DFT results

Within r²SCAN on HSE06 geometries, a complex of a P substitutional on C and a Mg substitutional on Si in 4H-silicon carbide (4H polytype, q = +2, S = 3/2, C(k)–Si(k) pair, ≈C_3v) is found to have an integrated spin density summed over all C sites of 2.52 electrons, an integrated spin density summed over all Mg sites of 0.13 electrons, an integrated spin density summed over all P sites of 0.20 electrons and an integrated spin density summed over all Si sites of 0.14 electrons.